DFT results

Formula; Space group; Functional; Surface energy [J/m²]
ScMg3(110); Pm-3m; r2SCAN; 1.1